{"formula": "gaseous V(vinyl)Cl3", "case": "name: trichloro(vinyl)vanadium", "xc": "ωB97X-D3(BJ)", "zero point energy (ZPE) [eV]": 1.246}
{"formula": "gaseous CoOI2⁻", "case": "quintet, anion of: diiodooxocobalt", "xc": "ωB97X-D3(BJ)", "zero point energy (ZPE) [eV]": 0.100}
{"formula": "gaseous YI3⁻", "case": "doublet, anion of: yttrium triiodide", "xc": "ωB97X-D3(BJ)", "zero point energy (ZPE) [eV]": 0.041}
{"formula": "gaseous NiI", "case": "name: nickel monoiodide", "xc": "ωB97X-D3(BJ)", "zero point energy (ZPE) [eV]": 0.017, "ω_e [cm-1]": 277}